DFT results

| Compound | Symmetry | Functional | Computed energy gap [eV] |
|---|---|---|---|
| tetragonal NaAgF₄ | I4/mcm | DFT-HSE06 | 3.43 |
| rhombohedral ZrNb₂C₂ | R-3m | DFT-PBEsol | 0.00 |
| K3BAs2 | C2/c | evGW0 | 2.89 |
| tetragonal CdIn₂GeAs₄ | I-42m | DFT-r2SCAN | 0.09 |
| perovskite KZnF₃ | - | an optimally tuned hybrid with spin-orbit coupling | 9.47 |
| monoclinic KBiO₂ | C2/c | DFT-HSE06 | 2.72 |
| trigonal CaMg₂(PO₄)₂ | P-3 | DFT-HSE06 | 6.82 |
| triclinic Li₂C₆H₄O₈S₂·4H₂O | P-1 | DFT-HSE06 | 4.30 |
| orthorhombic Th₂NiC | Cmcm | DFT-r2SCAN | 0.00 |
| Tl2HgGeTe4 | I-42m | DFT-HSE06 | 0.41 |
| monoclinic NaOCN | Cm | DD-RSH-CAM | 8.99 |
| triclinic As₂Cl₄ | P-1 | DFT-HSE06 | 3.30 |